PBEsol predicts that Sb2Se2S (space group P21/m) (remark: without LO-TO splitting) has a highest Γ-point phonon frequency of 303 cm⁻¹. r2SCAN gives Heusler AlTaNi2 an intrinsic resistivity at 300 K of 63.1 μΩ cm. HSE06 gives CsIBr (space group I4/mmm) a theoretical direct band gap of 2.83 eV. r2SCAN+rVV10 gives Al9BAsN9 (space group P3m1) a D_calc of 3.52 g cm⁻³ and a cohesive energy of 5.78 eV/atom. r2SCAN gives palladium monotelluride (PdTe) (space group Fm-3m) a width of the photon-energy interval showing hyperbolic behaviour of 0.00 eV, a chroma √(a*² + b*²) of 36, a L* value of 93, a CIE a* of -7, a colour coordinate b* of 36 and a lowest plasma energy ħω_p over all polarisations of 8.59 eV. linear response in PBEsol gives orthorhombic tungsten diphosphide an electron-phonon coupling parameter λ_el-ph of 0.20. r2SCAN gives tetragonal titanium(II) hydride a highest Γ-point phonon frequency without LO–TO splitting of 1411 cm⁻¹, a wavenumber of the softest optical phonon of 1086 cm⁻¹ and a frequency of H vibrating in phase with its periodic images of 1226 cm⁻¹. r2SCAN predicts that BAsO3 (space group P213) has an E_f of -1.89 eV/atom.